DFT results

Cd at the Al position (Cd_Al) in trigonal Sc2Pd3Al [P-3m1] (substitution level 1/8) was studied in PBEsol, where its mean density of states in a window of roughly ±0.4 eV centred on EF equals 0.568 states/eV per atom.
Within r2SCAN, monoclinic Tl2RuCl2Br4 (001) [C2/m] (11.7 Å thick film) is found to have a CBM depth below vacuum of 5.73 eV.